We ran r²SCAN on NaHgSb in No. 194 and found that its ΔE_f is -0.31 eV atom⁻¹.

We ran r²SCAN on Cs4ZnAs2 in No. 166 and found that its magnetic moment per atom is 0.00 Bohr magnetons per atom.

When NaMn2FeO6 in No. 59 is calculated with r²SCAN, the density ρ is 4.99 g/cm³ and the cohesive energy (E_coh) is 4.76 eV atom⁻¹.

We ran r2SCAN+rVV10 on CuScHfS4 in P3m1 and found that its volume is 19.8 Å³ per atom.

We ran a fit to the RPA's screening (on r2SCAN's bands) on Na2O2 in No. 189 and found that its range-separation parameter is 1.36 Å⁻¹.

When CuNi(BO3)F in No. 33 is calculated with r2SCAN+U (remark: the magnetic order is undecided), the maximum local magnetic moment is 1.72 μ_B, the saturation magnetisation μ_0M_s is 0.17 T and the energy of the lowest non-ferromagnetic order relative to the ferromagnetic state is -6.1 meV per magnetic atom.

When PdSe2Br6 in No. 2 is calculated with HSE, the computed electronic band gap is 2.25 eV.

When Ba2NBr in No. 164 is calculated with r2SCAN+rVV10, the ΔE_f is -1.50 eV atom⁻¹.

When V2ReBr8 in No. 3 is calculated with r2SCAN+U, the magnetic moment per atom is 0.00 Bohr magnetons per atom.

When BaBeSi2O6 in P1 is calculated with G0W0 from r2SCAN (with r2SCAN's spin-orbit coupling added), the computed smallest direct gap from G0W0 with spin-orbit coupling is 8.92 eV and the smallest vertical gap minus band gap by single-shot GW including spin-orbit effects is 0.23 eV.

When Nd4O5Te in I-4 is calculated with GGA-PBE, the density ρ is 6.81 g/cm³ and the E_hull (compound itself excluded from the hull) is 77 meV atom⁻¹.

We ran GGA-PBE on Ta2Ir in No. 140 and found that its volume is 17.6 Å³ per atom.

We ran r²SCAN on MoRuGe in Pnma and found that its maximum local magnetic moment is 0.86 μ_B, its saturation magnetisation μ_0M_s is 0.00 T, its magnitude of the spin polarisation P at the Fermi energy is 0.0 % and its energy of the lowest non-ferromagnetic order relative to the ferromagnetic state is -25 meV per magnetic atom.

When CaPd2Sb in No. 225 is calculated with GGA-PBE, the bulk modulus B is 83 GPa.

We ran r2SCAN+U on NaNi2O3 in No. 10 and found that its ΔE_f is -1.19 eV atom⁻¹.

We ran PBEsol+DMFT at 600 K, paramagnetic on NaNiCo2O6 in No. 12 (double counting: following, kelvin: 600) and found that its PM-state E_gap (DMFT) is 0.0 eV, its m*/m_band (DMFT) is 1.9, its DMFT-calculated electronic heat capacity coefficient per f.u. is 66.7 mJ/(mol K²), its largest long-lived local moment along one axis in paramagnetic DMFT is 0.5 μ_B and its largest single-axis instantaneous local moment from dynamical mean-field theory is 1.38 μ_B.